Calculated properties

Q: What does DFT (PBEsol) give for TaPt6Sn in P4/mmm, #123?
A: The min. optical phonon freq. at Γ (imag. as negative) is 59.07 cm^-1.

Task: estimate the EAM (force field) result for Co7Ni5 in Pmm2, #25.
Answer: min. optical phonon freq. at Γ (imag. as negative) 87.35 cm^-1

Task: estimate the PET-OMat-S (machine-learned potential) result for NiAgF4 in Cmmm, #65 (remark: doubtful: it relaxed to a cell whose proportions differ from the given one's by over 8%).
Answer: min. optical phonon freq. at Γ (imag. as negative) -98.52 cm^-1

Task: estimate the r2SCAN meta-GGA result for ordered Na0.5Li0.5NbSe2 in P-3m1, #164.
Answer: min. optical phonon freq. at Γ (imag. as negative) 44.17 cm^-1

Q: What does DFT (PBEsol) give for Fe14AlPb in Cmmm, #65?
A: The min. optical phonon freq. at Γ (imag. as negative) is 70.58 cm^-1.

Task: estimate the DFT (PBEsol) result for CrPt12 in Im-3, #204 (remark: not the ground state).
Answer: min. optical phonon freq. at Γ (imag. as negative) 65.97 cm^-1

Task: estimate the PET-OMat-S (machine-learned potential) result for ordered CaCuCrTe0.5S2.5 in Pm, #6.
Answer: min. optical phonon freq. at Γ (imag. as negative) 62.73 cm^-1

Q: What does SevenNet-l3i5 (machine-learned potential) give for Ba2BiO3F in P4/nmm?
A: The min. optical phonon freq. at Γ (imag. as negative) is -79.46 cm^-1.

Task: estimate the PET-OMAD-S+D3(BJ) (machine-learned potential) result for AgCuMgSiS4 in I-4, #82.
Answer: min. optical phonon freq. at Γ (imag. as negative) 63.93 cm^-1

Q: What does Stillinger-Weber (force field) give for HgCdSeTe in P3m1?
A: The min. optical phonon freq. at Γ (imag. as negative) is 32.91 cm^-1.

Task: estimate the MACE-MPA-0 (machine-learned potential) result for NaZnPbSb in F-43m, #216.
Answer: min. optical phonon freq. at Γ (imag. as negative) 56.10 cm^-1

Q: What does SevenNet-0 (machine-learned potential) give for CePd2In in Fm-3m, #225?
A: The min. optical phonon freq. at Γ (imag. as negative) is 52.58 cm^-1.

Task: estimate the HSE06 hybrid DFT result for LaGa2 in P6/mmm, #191 (-1% uniaxial strain along [1-100]).
Answer: min. optical phonon freq. at Γ (imag. as negative) 63.33 cm^-1

Q: What does DFT (PBEsol) give for YbHOSe in P2_1/m, #11?
A: The min. optical phonon freq. at Γ (imag. as negative) is 71.73 cm^-1, the orientationally averaged electronic relative permittivity εr,∞ is 5.723 and the zero-frequency electronic refractive index (directional average) is 2.392.

Task: estimate the PET-OMat-S (machine-learned potential) result for Pb3SnZn2Te6 in P3m1, #156.
Answer: min. optical phonon freq. at Γ (imag. as negative) -25.04 cm^-1

Q: What does SevenNet-0 (machine-learned potential) give for ScTi2NiO6 in R3, #146?
A: The min. optical phonon freq. at Γ (imag. as negative) is 154.4 cm^-1.

Q: What does Stillinger-Weber (force field) give for Cd3Hg3S4Te2 in P3m1, #156?
A: The min. optical phonon freq. at Γ (imag. as negative) is 26.00 cm^-1.

Q: What does N12 give for Na2BeSnP2 in P3m1, #156?
A: The min. optical phonon freq. at Γ (imag. as negative) is 55.09 cm^-1, the orientationally averaged electronic relative permittivity εr,∞ is 9.040 and the zero-frequency electronic refractive index (directional average) is 3.007.

Q: What does PET-MAD-S 1.6 (machine-learned potential) give for Pd2InSn in Pmmm?
A: The min. optical phonon freq. at Γ (imag. as negative) is -45.13 cm^-1.

Task: estimate the r2SCAN meta-GGA result for Na5NpO6 in C2/m, #12 (+1.5% biaxial strain in the (100) plane).
Answer: min. optical phonon freq. at Γ (imag. as negative) 51.03 cm^-1, orientationally averaged electronic relative permittivity εr,∞ 3.184 and zero-frequency electronic refractive index (directional average) 1.784

Q: What does MACE-MPA-0 (machine-learned potential) give for BaSnZr2O6 in Amm2, #38?
A: The min. optical phonon freq. at Γ (imag. as negative) is -86.65 cm^-1.

Task: estimate the MACE-MPA-0 (machine-learned potential) result for Ga7P4As3 in R3m, #160.
Answer: min. optical phonon freq. at Γ (imag. as negative) 37.94 cm^-1

Task: estimate the PET-OMat-S (machine-learned potential) result for Zr2IrRu3 in R-3m, #166.
Answer: min. optical phonon freq. at Γ (imag. as negative) -27.16 cm^-1

Task: estimate the DFT (PBEsol) result for LiO2Cl in Cmcm, #63.
Answer: min. optical phonon freq. at Γ (imag. as negative) 52.56 cm^-1, orientationally averaged electronic relative permittivity εr,∞ 2.751 and zero-frequency electronic refractive index (directional average) 1.659

Q: What does PET-OMat-S (machine-learned potential) give for Be3PbS4 in P-43m, #215?
A: The min. optical phonon freq. at Γ (imag. as negative) is 101.8 cm^-1.

Task: estimate the rVV10 result for C22H2F10O2Se3 in P-1, #2.
Answer: min. optical phonon freq. at Γ (imag. as negative) 21.62 cm^-1

Q: What does DFT (PBEsol) give for Zr2BC in Cmcm, #63?
A: The min. optical phonon freq. at Γ (imag. as negative) is 117.1 cm^-1.

Task: estimate the DFT (PBEsol) result for TiAgCuAl in F-43m.
Answer: min. optical phonon freq. at Γ (imag. as negative) 123.2 cm^-1

Task: estimate the SevenNet-l3i5 (machine-learned potential) result for ordered W0.5Mo0.5CrC in Pm, #6.
Answer: min. optical phonon freq. at Γ (imag. as negative) 111.3 cm^-1

Task: estimate the SevenNet-0 (machine-learned potential) result for Ta8Nb2Pd in C2/m, #12.
Answer: min. optical phonon freq. at Γ (imag. as negative) 49.17 cm^-1

Task: estimate the MACE-MPA-0 (machine-learned potential) result for TiPdS2 in P-6m2, #187.
Answer: min. optical phonon freq. at Γ (imag. as negative) 85.03 cm^-1

Q: What does DFT (PBEsol) give for CdInBiTe in R3m, #160?
A: The min. optical phonon freq. at Γ (imag. as negative) is 23.44 cm^-1.